Calculated properties

| Compound | Space group | System | Method | Remark | Result |
|---|---|---|---|---|---|
| MgLa2Pt3Zn4 | C222 | Al substituting for Zn (site 1 of 3), 1 in 12 | HSE06 | - | density of states within about 0.4 eV of the Fermi level 0.447 states/eV per atom |
| Ga3In2AsSb4 | No. 44 | neutral Ga on the In site (next to 2 As and 2 Sb), relative to the pure elements, supercell of 30 atoms | SCAN+rVV10 | doubtful: it includes the strain energy of another functional's geometry | defect formation energy 0.08 eV |
| Cu2Ni(0001) surface | No. 164 | 18.4 Å thick | MS-B86bl | - | density of states within about 0.2 eV of the Fermi level 0.597 states/eV per atom |
| Sn2Cu2La3(100) surface | No. 71 | 4.4 Å thick | HSE06 | - | calculated band gap 0.00 eV |
| Zn5MgO6 | No. 12 | - | EV93 | doubtful | hole mass (harmonic mean over directions) 0.859 m_e |
| rubidium aluminate(110) surface | No. 122 | 4.0 Å thick | PBEsol | - | surface energy 1.14 J/m2 |
| Cr4ZrHf | No. 216 | neutral Zr on the Hf site, relative to the pure elements, supercell of 24 atoms | PBEsol | - | defect formation energy 0.19 eV |
| Cd5SeTe4 | No. 119 | neutral Se on the Te site (site 2 of 2), relative to the pure elements, supercell of 30 atoms | r2SCAN | - | defect formation energy -0.34 eV |